rev-vdW-DF2 predicts that Mo(N(CH3)2)3 adsorbed on Si-terminated hexagonal MoSi2(10-11) has a total net Bader charge summed over the adsorbate atoms of -0.76 e, a work function change upon adsorption at one adsorbate per 1.78 nm² of -1.30 eV and a wavenumber of the stiffest harmonic adsorbate mode of 3041 cm⁻¹.

rev-vdW-DF2 predicts that CHCHCC adsorbed on Cu(111) has a total net Bader charge summed over the adsorbate atoms of -0.92 e, a work function change upon adsorption at one adsorbate per 0.9 nm² of -0.40 eV and a wavenumber of the stiffest harmonic adsorbate mode of 3008 cm⁻¹.

rev-vdW-DF2 gives Rh(cyclo[CCH2CH2CHCHCH2CH2CH])Cp adsorbed on Rh(211) (remark: some starts fell apart, so it may be short-lived) a total net Bader charge summed over the adsorbate atoms of -0.24 e, a work function change upon adsorption at one adsorbate per 1.78 nm² of -0.97 eV and a wavenumber of the stiffest harmonic adsorbate mode of 3109 cm⁻¹.

r2SCAN+rVV10 gives atomic N adsorbed on amorphous SiO2 with 4.1 F per nm² (coverage of 0.69 nm⁻²) (remark: distant slab atoms move, so it may depend on the cell's size; one small patch, and a learned potential made the glass; the surface is metastable, as it has a lower form; a bond of the surface opens) a q_ads (Bader, net) of -0.64 e, a change in vacuum level on adsorption of 0.06 eV and an absolute net spin population of the adsorbate from Hirshfeld analysis of 0.69 μ_B.

rev-vdW-DF2 gives single-atom N adsorbate on the mixed Al+Sc termination of Al₃Sc(111) a total net Bader charge summed over the adsorbate atoms of -2.10 e, a work function change upon adsorption at one adsorbate per 1.16 nm² of 0.09 eV and a wavenumber of the stiffest harmonic adsorbate mode of 610 cm⁻¹.

r2SCAN+rVV10 predicts that H2S adsorbed on Ge(100)-(2×1), with one Cl on each dimer atom (coverage 0.78 per nm², intact) has a q_ads (Bader, net) of 0.01 e and a change in vacuum level on adsorption of 0.13 eV.

rev-vdW-DF2 predicts that MoN(CO)₂ on Mo(110) has a total net Bader charge summed over the adsorbate atoms of -2.57 e, a work function change upon adsorption at one adsorbate per 1.12 nm² of 0.08 eV and a wavenumber of the stiffest harmonic adsorbate mode of 1209 cm⁻¹.

r2SCAN+rVV10 gives hydroxylated anatase TiO₂(001) (4.7 terminal OH per nm²) with adsorbed N₂O (undissociated, 0.78 molecules/nm²) (remark: the real surface's reconstruction is left out) a q_ads (Bader, net) of 0.00 e and a change in vacuum level on adsorption of -0.05 eV.

r2SCAN+rVV10 gives HfCl₄ on hydroxylated bixbyite Y₂O₃(111) with 3.1 bridging OH per nm² (undissociated, 0.52 molecules/nm²) (remark: at best metastable, as a reacted form is lower in r2SCAN+rVV10; a bond of the surface opens) a q_ads (Bader, net) of -0.37 e and a change in vacuum level on adsorption of 1.32 eV.

rev-vdW-DF2 gives WHBr adsorbed on W(110) a total net Bader charge summed over the adsorbate atoms of -0.59 e, a work function change upon adsorption at one adsorbate per 1.14 nm² of -0.30 eV and a wavenumber of the stiffest harmonic adsorbate mode of 1459 cm⁻¹.

rev-vdW-DF2 gives CH₃CH₂CH₂C on the Si-terminated (111) surface of CoSi₂ a total net Bader charge summed over the adsorbate atoms of -0.77 e, a work function change upon adsorption at one adsorbate per 1.12 nm² of -0.61 eV and a wavenumber of the stiffest harmonic adsorbate mode of 3010 cm⁻¹.

r2SCAN+rVV10 predicts that Cl₂ on mono-Cl-terminated Si(100)-(2×1), both dimer atoms carrying one Cl each (undissociated, 0.85 molecules/nm²) (remark: at best metastable, as a reacted form is lower in r2SCAN+rVV10) has a q_ads (Bader, net) of 0.00 e and a change in vacuum level on adsorption of 0.02 eV.

rev-vdW-DF2 gives SiHI₂ on the silicon-terminated IrSi(011) surface, Miller index referred to axes b < a < c (remark: some starts fell apart, so it may be short-lived) a total net Bader charge summed over the adsorbate atoms of 0.37 e, a work function change upon adsorption at one adsorbate per 1.57 nm² of -0.20 eV and a wavenumber of the stiffest harmonic adsorbate mode of 1458 cm⁻¹.

rev-vdW-DF2 gives Ni/Si-terminated NiSi(111) with adsorbed COOH a total net Bader charge summed over the adsorbate atoms of -0.99 e, a work function change upon adsorption at one adsorbate per 1.16 nm² of -0.20 eV and a wavenumber of the stiffest harmonic adsorbate mode of 3499 cm⁻¹.

rev-vdW-DF2 gives SiH₂Cl adspecies on the Si termination of tetragonal WSi₂(112) a total net Bader charge summed over the adsorbate atoms of -0.06 e, a work function change upon adsorption at one adsorbate per 1.24 nm² of 0.12 eV and a wavenumber of the stiffest harmonic adsorbate mode of 2148 cm⁻¹.

r2SCAN+rVV10 gives BuOH adsorbed on bare TiN(100) (undissociated, 0.86 molecules/nm²) a q_ads (Bader, net) of -0.05 e and a Δφ upon adsorption of -0.52 eV.

r2SCAN+rVV10 predicts that BCl3 adsorbed on bare Ru(0001) (coverage 0.99 per nm², intact) (remark: at best metastable, as a reacted form is lower in r2SCAN+rVV10) has a q_ads (Bader, net) of -0.58 e and a Δφ upon adsorption of -0.32 eV.

r2SCAN+rVV10 predicts that AlEt3 adsorbed on amorphous Si3N4 with 4.3 NH2 and 4.3 NH per nm² (undissociated, 0.86 molecules/nm²) (remark: one small patch, and a learned potential made the glass; the surface is metastable, as it has a lower form) has a q_ads (Bader, net) of -0.02 e and a change in vacuum level on adsorption of 1.09 eV.

rev-vdW-DF2 predicts that Ta(N(CH3)2)4N adsorbed on N-terminated ε-TaN(10-11) (remark: some starts fell apart, so it may be short-lived) has a total net Bader charge summed over the adsorbate atoms of -1.13 e, a work function change upon adsorption at one adsorbate per 1.96 nm² of -0.71 eV and a wavenumber of the stiffest harmonic adsorbate mode of 3045 cm⁻¹.

r2SCAN+rVV10 predicts that MeOH adsorbed on a free sheet of graphene (coverage 0.77 per nm², intact) has a q_ads (Bader, net) of -0.01 e and a Δφ upon adsorption of 0.37 eV.

rev-vdW-DF2 predicts that CH₂OH on Ir(211) (remark: some starts fell apart, so it may be short-lived) has a total net Bader charge summed over the adsorbate atoms of -0.06 e, a work function change upon adsorption at one adsorbate per 1.09 nm² of -0.43 eV and a wavenumber of the stiffest harmonic adsorbate mode of 3457 cm⁻¹.

r2SCAN+rVV10 gives HfCl₄ on clean β-Mo₂N(001) (undissociated, 0.69 molecules/nm²) (remark: the surface is metastable, as it has a lower form) a q_ads (Bader, net) of -0.79 e and a Δφ upon adsorption of 0.25 eV.

rev-vdW-DF2 predicts that SiHI2 adsorbed on Si-terminated PtSi(011) (axes b < a < c) has a total net Bader charge summed over the adsorbate atoms of -0.05 e, a work function change upon adsorption at one adsorbate per 1.58 nm² of -0.09 eV and a wavenumber of the stiffest harmonic adsorbate mode of 2150 cm⁻¹.

rev-vdW-DF2 predicts that CCHCHC on Al-terminated θ-CuAl₂(001) has a total net Bader charge summed over the adsorbate atoms of -3.79 e, a work function change upon adsorption at one adsorbate per 1.46 nm² of 0.03 eV and a wavenumber of the stiffest harmonic adsorbate mode of 3003 cm⁻¹.